Computed values

LaRhAsF (space group P4/nmm, no. 129), (100) surface, 12.0 Å thick | HSE | work function: 3.44 eV
WVO₄ (space group I4₁md, no. 109), (110) surface, 7.1 Å thick | HSE | work function: 5.00 eV
MgTm (space group Pm3̄m, no. 221), (110) surface, 5.4 Å thick | PBEsol+SOC | work function: 3.39 eV
SrPdAuAs₂, slab model of the (100) surface, around 9 Å in thickness, indices relative to the ordered structure's axes | r²SCAN | work function: 4.04 eV
ThRuSi3 (space group I4mm), (100) surface, 6.3 Å film | r2SCAN+SOC | work function: 4.02 eV
Nb₂CrRuN₂ (space group P4mm, no. 99), (110) surface, 6.4 Å thick | GGA-PBEsol | work function: 3.85 eV
TaWSi₄ (space group P4/mmm, no. 123), (110) surface, 9.1 Å thick | r²SCAN | work function: 4.21 eV
ScSbSeTe₂, bromine at the selenium position in a sheet, 1 out of 4 | HSE (remark: doubtful) | work function: 4.03 eV